{"compound": "VF4", "space_group": "#14", "method": "MN15", "largest spin moment on one atom [μB]": 0.995}
{"compound": "Ag2CoSnS4", "space_group": "I-42m", "method": "DFT-HSE06", "largest spin moment on one atom [μB]": 2.591}